* (101) surface of α-cristobalite SiO₂ with 4.9 Q³ silanols/nm², band of the symmetric C-H stretch of CH3 bonded to N (2 modes per cell) at the reacting site after the step O-HfCl3* + Me2NNH2 → O-HfCl2(NHNMe2)* + HCl (earlier: HfCl4 binds at O-H and loses Cl as HCl), 1.6 nm² surface cell: r2SCAN+rVV10 (remark: such values missed their lab check in r2SCAN+rVV10; the product may have lower forms) harmonic vibrational frequency (intensity-weighted average) 2993 cm^-1, Morse-corrected vibrational frequency 2867 cm^-1, harmonic frequency of the deuterated isotopologue (D replacing H) 2154 cm^-1